Computed values

r²SCAN+rVV10 predicts that R-3c IrF3(10-11) on P42/mnm Bi2MgO6(100) has an interfacial dipole shift of 2.05 eV. DFT-r2SCAN predicts that V<sub>6</sub>Mo<sub>5</sub>Fe [Immm] has a Weiss temperature of -465 K. r²SCAN with HSE06 band edges predicts that Bi on La's site in LaBiO4 [C2/c] (in equilibrium with the phases into which the crystal would decompose) has a formation energy with the Fermi level at midgap of 0.13 eV. r²SCAN+rVV10 and r²SCAN predicts that Mg<sub>2</sub>Ga<sub>2</sub>Te<sub>5</sub> [P-3m1] has an effective mass of the hole polaron of 1.9 m0. DFT-r2SCAN gives GaNbO<sub>4</sub> [C2/m] a hole Fröhlich parameter α<sub>h</sub> of 5.07 and a hole-polaron binding energy E<sub>b</sub> of 443 meV. r²SCAN+rVV10 predicts that PbSe(100)/B<sub>4</sub>C(010) has an ideal work of separation (W<sub>sep</sub>) of 2.08 J/m^2 and an interfacial dipole shift of -0.53 eV. r²SCAN with spin–orbit coupling gives La<sub>6</sub>FeTe<sub>2</sub> [P-62m] a m<sub>orb</sub>(Fe) for M ∥ [120] of 0.050 Bohr magnetons. r²SCAN with HSE06 band edges gives a N<sub>O</sub> center in Zn<sub>2</sub>AlO<sub>2</sub>N [Cmc2<sub>1</sub>] (chemical potentials set by the host's decomposition products) a formation energy with the Fermi level at midgap of 1.38 eV. r²SCAN with spin–orbit coupling predicts that Ti3FeAl3Si2 [P-62m] has an anisotropy constant K of -0.063 MJ/m³ and a magnetic anisotropy ΔE of -0.052 meV per magnetic atom. DFT-r2SCAN gives the 197Au Mössbauer spectrum of LaAu<sub>2</sub>Zn<sub>4</sub> [P4<sub>2</sub>/mnm] a ΔE<sub>Q</sub>(Au) of 2.25 mm/s, an electric field gradient V<sub>zz</sub> at Au of 21.0 ×10²¹ V/m² and an electric field gradient asymmetry η at the gold nucleus of 0.26. r²SCAN with spin–orbit coupling gives L21 Fe<sub>2</sub>TaGa a Fe orbital moment for magnetization along the a axis of 0.049 Bohr magnetons. r²SCAN with spin–orbit coupling predicts that Fe<sub>2</sub>Rh<sub>9</sub>Ir [P4/mmm] has an orbital moment per Fe atom (M ∥ c) of 0.057 Bohr magnetons and a Fe orbital moment for magnetization along the a axis of 0.059 Bohr magnetons. DFT-HSE06 predicts that BaRhO<sub>3</sub> [R-3m] has a computed bandgap of 0.66 eV. r²SCAN with HSE06 band edges gives a Mo<sub>V</sub> center in Ba<sub>5</sub>V<sub>3</sub>O<sub>12</sub>F apatite (at the chemical potential limit most favorable to the defect) a formation energy with the Fermi level at midgap of -0.96 eV. r²SCAN with spin–orbit coupling gives VAu<sub>4</sub> [I4/m] a vanadium orbital moment m<sub>orb</sub> for the [−0.29 0.80 1] spin direction of 0.036 Bohr magnetons, a gold orbital moment m<sub>orb</sub> for the [−0.29 0.80 1] spin direction of 0.000 Bohr magnetons, a vanadium orbital moment m<sub>orb</sub> for the [1 0.31 0.10] spin direction of 0.018 Bohr magnetons and a gold orbital moment m<sub>orb</sub> for the [1 0.31 0.10] spin direction of 0.004 Bohr magnetons. DFT-r2SCAN gives the 197Au Mössbauer spectrum of CeAuSiH [P-3m1] a ΔE<sub>Q</sub>(Au) of 3.47 mm/s, an electric field gradient V<sub>zz</sub> at Au of 32.7 ×10²¹ V/m² and an electric field gradient asymmetry η at the gold nucleus of 0.01.